Within r2SCAN+rVV10, MoO2Br2 adsorbed on hydroxylated monoclinic ZrO2(-111), with 4.5 bridging OH per nm² (1.33 nm² cell) (remark: not checked against measurements; includes a rearrangement of the surface; the adsorbed molecule has a nearly broken bond) is found to have an adsorption energy of the intact molecule, negative when bound of -2.69 eV. Within ωB97M-V/SMD//B3LYP-D4 with 12 explicit outer waters, the aqueous equilibrium [SnCl(OH)3(H2O)2] + Cl⁻ + H⁺ ⇌ [SnCl2(OH)2(H2O)2] + H2O (remark: not checked against measurements, and ωB97M-V/SMD's mean absolute error on binding constants is 1.8 log units) is found to have a log Keq at 25 °C of 0.6 and a standard reaction free energy ΔG° at 25 °C of -3.1 kJ/mol. Within transition-state theory on optB88-vdW//r2SCAN+rVV10, trimethoxy(propyl)silane adsorbed on a-Ta2O5 (4.7 OH/nm²) (in-plane cell area 1.27 nm², pressure of the gas 10 Pa) (remark: not checked against measurements; one patch of a glass that a learned potential made; the slab has a lower form) is found to have a log10 θeq of the intact molecule at 250 °C, neglecting reactions of -2.0. Within RPBE//r2SCAN+rVV10, the reaction SiMe2(tBu)(NMe2) → SiMe2(tBu)* + NMe2* (SiMe2(tBu)(NMe2) = (tert-butyl)(dimethylamino)dimethylsilane) on bare ruthenium(0001) (lateral cell area: 1.01 nm²) (remark: not checked against measurements) is found to have a ΔE, separated reactants → adsorbed products, annealed surface of 0.64 eV.